Calculated properties

Within r2SCAN ΔSCF on r2SCAN+rVV10 geometries, a Cl atom (in Cl4Si2; bonded to Si; Cl-Si 2.17 Å) of the adsorbed product of the step N-H* + N-Si(SiCl3)Cl2* → (N)2Si(SiCl3)Cl* + HCl (earlier: Si2Cl6 binds at N-H and loses Cl as HCl; SiCl3 = trichlorosilyl) on (0001) face of beta-Si3N4 bearing 6.0 NH2 and 6.0 NH species per square nanometre (coverage 0.67 per nm²) (remark: not checked against measurements; the product may have lower forms) is found to have a core-level Cl 2p3/2 binding-energy shift (relative to Cl bonded to Si in gaseous Si2Cl6) of -4.28 eV, an initial-state part of the Cl 2p3/2 shift (relative to Cl bonded to Si in gaseous Si2Cl6) of -3.21 eV and a final-state (screening) part of the Cl 2p3/2 shift (relative to Cl bonded to Si in gaseous Si2Cl6) of -1.07 eV. An In atom (with a share of the trapped electrons; neighbours O at 2.09, 2.18, 2.25 and 2.35 Å; nearest metal In at 2.94 Å; 1.82 Å from the defect) at an O vacancy (charge 0; the missing O was bonded to 2 In and 1 Ga; nearest metals In at 1.6 Å, In at 1.8 Å, Ga at 2.8 Å, In at 3.2 Å and In at 3.9 Å) in amorphous In-Ga-Zn oxide (In:Ga:Zn = 4:1:1) was studied in r2SCAN ΔSCF (remark: not checked against measurements; a learned potential made the glass; includes a lasting rearrangement of the glass), where its core-level In 3d binding-energy shift (relative to its element's mean in the defect-free film) equals -0.59 eV.